DFT results

amorphous In-Ga-Zn oxide (In:Ga:Zn = 2:3:1), O atom (bonded to 1 In and 2 Ga; to 2 In and 2 Ga without the defect; 2.77 Å from the defect) at interstitial H (charge -1; as a hydroxyl; nearest metals Ga at 2.3 Å, Ga at 2.3 Å, Ga at 2.7 Å, In at 2.8 Å and In at 2.9 Å) / LAK on r2SCAN geometries (remark: such values missed their lab check; a learned potential made the glass; metals trap two of the electrons, and in HSE06 such forms are almost never as stable as charge +1) / NQCC C_Q for ¹⁷O 4.21 MHz
In-Ga-Zn oxide (amorphous, 1:1:4 metal atomic ratio), O atom (bonded to 1 In and 3 Zn; 2.94 Å from the defect) at an O vacancy (charge 0; the missing O was bonded to 1 Ga and 2 Zn; nearest metals Ga at 1.5 Å, Zn at 1.7 Å, Zn at 2.2 Å, Zn at 3.1 Å and Zn at 3.2 Å) / LAK on r2SCAN geometries (remark: such values missed their lab check; a learned potential made the glass) / NQCC C_Q for ¹⁷O -1.85 MHz
In-Ga-Zn oxide (amorphous, 10:1:1 metal atomic ratio), O atom (bonded to 2 In and 1 Ga; 3.88 Å from the defect) at interstitial H (charge +1; as a hydroxyl; nearest metals In at 2.5 Å, In at 2.6 Å, In at 2.6 Å, In at 2.7 Å and In at 3.2 Å) / LAK on r2SCAN geometries (remark: such values missed their lab check; a learned potential made the glass) / NQCC C_Q for ¹⁷O 3.90 MHz
indium gallium oxide (amorphous, 2 In per 1 Ga), O atom (bonded to 2 In and 2 Ga at 1.89 to 2.56 Å), pristine, quenched model 7 / LAK on r2SCAN geometries (remark: such values missed their lab check; a learned potential made the glass) / NQCC C_Q for ¹⁷O -1.15 MHz
amorphous In-Ga-Zn oxide (In:Ga:Zn = 1:4:1), O atom (bonded to 1 In and 3 Ga; to 1 In and 2 Ga without the defect; 3.44 Å from the defect) at an O vacancy (charge 0; the missing O was bonded to 2 Ga; nearest metals Ga at 1.7 Å, Ga at 1.7 Å, Zn at 2.7 Å, Ga at 2.9 Å and Zn at 3.1 Å) / HSE06 on r2SCAN geometries (remark: such values missed their lab check; a learned potential made the glass) / NQCC C_Q for ¹⁷O 2.33 MHz
gallium zinc oxide (amorphous, 1 Ga per 2 Zn), O atom (bonded to 2 Ga and 1 Zn; to 3 Ga and 1 Zn without the defect; 3.45 Å from the defect) at an O vacancy (charge +2; the missing O was bonded to 1 Ga and 2 Zn; nearest metals Zn at 1.9 Å, Ga at 2.2 Å, Zn at 2.6 Å, Ga at 3.2 Å and Ga at 3.9 Å) / r2SCAN meta-GGA (remark: such values missed their lab check; a learned potential made the glass; includes a lasting rearrangement of the glass) / NQCC C_Q for ¹⁷O 5.14 MHz / EFG asymmetry parameter η 0.58
gallium zinc oxide (amorphous, 1 Ga per 1 Zn), O atom (bonded to 1 Ga and 2 Zn; 3.92 Å from the defect) at interstitial H (charge -1; as a hydroxyl; nearest metals Zn at 2.4 Å, Ga at 2.5 Å, Ga at 2.6 Å, Zn at 2.6 Å and Ga at 2.9 Å) / r2SCAN meta-GGA (remark: such values missed their lab check; a learned potential made the glass; metals trap two of the electrons) / NQCC C_Q for ¹⁷O 5.14 MHz / EFG asymmetry parameter η 0.52
indium zinc oxide (amorphous, 5 In per 1 Zn), O atom (bonded to 4 In; 2.53 Å from the defect) at an O vacancy holding two H (charge 0; as two H on metals; the missing O was bonded to 3 In; nearest metals In at 2.0 Å, In at 2.3 Å, In at 2.5 Å, Zn at 2.9 Å and In at 3.4 Å) / HSE06 on r2SCAN geometries (remark: such values missed their lab check; a learned potential made the glass) / NQCC C_Q for ¹⁷O -3.00 MHz
amorphous Ga-Zn oxide (Ga:Zn = 1:5), O atom (bonded to 4 Zn; 3.07 Å from the defect) at an O vacancy holding one H (charge +1; as H on metal; the missing O was bonded to 1 Ga and 2 Zn; nearest metals Ga at 1.7 Å, Zn at 1.9 Å, Zn at 2.1 Å, Ga at 3.2 Å and Zn at 3.2 Å) / HSE06 on r2SCAN geometries (remark: such values missed their lab check; a learned potential made the glass) / NQCC C_Q for ¹⁷O -2.04 MHz
indium zinc oxide (amorphous, 2 In per 1 Zn), O atom (bonded to 3 In and 1 Zn; 3.20 Å from the defect) at an O vacancy (charge 0; the missing O was bonded to 3 In and 1 Zn; nearest metals In at 1.7 Å, In at 2.2 Å, Zn at 2.3 Å, In at 2.7 Å and Zn at 3.4 Å) / r2SCAN meta-GGA (remark: such values missed their lab check; a learned potential made the glass; it may ionize in a larger cell) / NQCC C_Q for ¹⁷O -2.40 MHz / EFG asymmetry parameter η 0.52
indium gallium oxide (amorphous, 1 In per 2 Ga), O atom (bonded to 1 In and 2 Ga; 3.94 Å from the defect) at an O vacancy (charge +2; the missing O was bonded to 1 In and 2 Ga; nearest metals In at 2.4 Å, Ga at 2.5 Å, Ga at 2.6 Å, Ga at 2.8 Å and Ga at 3.2 Å) / HSE06 on r2SCAN geometries (remark: such values missed their lab check; a learned potential made the glass; includes a lasting rearrangement of the glass) / NQCC C_Q for ¹⁷O 5.35 MHz
In-Ga-Zn oxide (amorphous, 1:2:1 metal atomic ratio), O atom (bonded to 3 In and 1 Ga; 3.85 Å from the defect) at an O vacancy (charge 0; the missing O was bonded to 1 In and 2 Zn; nearest metals Zn at 1.6 Å, In at 1.6 Å, Zn at 1.9 Å, Ga at 3.4 Å and Ga at 3.6 Å) / HSE06 on r2SCAN geometries (remark: such values missed their lab check; a learned potential made the glass) / NQCC C_Q for ¹⁷O 2.63 MHz
amorphous In-Ga-Zn oxide (In:Ga:Zn = 3:1:1), O atom (bonded to 3 In and 1 Ga; 3.33 Å from the defect) at an O vacancy (charge +2; the missing O was bonded to 4 In; nearest metals In at 2.2 Å, In at 2.4 Å, In at 2.5 Å, In at 2.8 Å and Zn at 3.3 Å) / LAK on r2SCAN geometries (remark: such values missed their lab check; a learned potential made the glass; includes a lasting rearrangement of the glass; the sign means little, as η is near 1) / NQCC C_Q for ¹⁷O 1.76 MHz
gallium zinc oxide (amorphous, 2 Ga per 1 Zn), O atom (bonded to 2 Ga and 1 Zn; 3.51 Å from the defect) at interstitial H (charge -1; as a hydroxyl; nearest metals Ga at 2.5 Å, Ga at 2.5 Å, Ga at 2.6 Å, Ga at 3.0 Å and Ga at 3.1 Å) / r2SCAN meta-GGA (remark: such values missed their lab check; a learned potential made the glass; metals trap two of the electrons; includes a lasting rearrangement of the glass) / NQCC C_Q for ¹⁷O 5.92 MHz / EFG asymmetry parameter η 0.26
amorphous In-Ga-Zn oxide (In:Ga:Zn = 1:3:6), O atom (neighbours Ga at 1.85 Å (which has 4 O), Ga at 1.86 Å (4 O), Zn at 1.95 Å (4 O); 3.64 Å from the defect) at an O vacancy holding two H (charge 0; as two H on metals; the missing O was bonded to 1 Ga and 3 Zn; nearest metals Ga at 1.6 Å, Zn at 2.1 Å, Zn at 2.2 Å, Zn at 2.7 Å and Zn at 3.4 Å) / HSE06 on r2SCAN geometries (remark: such values missed their lab check; a learned potential made the glass) / NQCC C_Q for ¹⁷O 6.13 MHz / EFG asymmetry parameter η 0.23
gallium zinc oxide (amorphous, 5 Ga per 1 Zn), O atom (bonded to 2 Ga and 1 Zn; 3.78 Å from the defect) at an O vacancy (charge +2; the missing O was bonded to 3 Ga; nearest metals Ga at 2.0 Å, Ga at 2.1 Å, Ga at 2.7 Å, Ga at 2.9 Å and Ga at 3.3 Å) / LAK on r2SCAN geometries (remark: such values missed their lab check; a learned potential made the glass; includes a lasting rearrangement of the glass) / NQCC C_Q for ¹⁷O 5.22 MHz